When Mg_Si in an amorphous-SiO2 stack between Ru(0001) electrodes carrying 1.1×10¹⁴ additional O per cm² (2.8 Å from the outer electrode plane, interface 1, nearest neighbours 4 O, 10.5×10¹³ per cm²) is calculated with DFT-r2SCAN (remark: one site in one model; not checked against measurements), the formation energy at the electrode's Fermi level (against hcp Mg and Si) is 0.74 eV.